Calculated properties

C18H36I20N4 (P-1)
functional: r2SCAN+rVV10
effective hole mass parallel to b: 0.77 mₑ
hole effective mass at 3° from the c axis: 21 mₑ
hole effective mass at 2° from the normal to the bc plane: 31 mₑ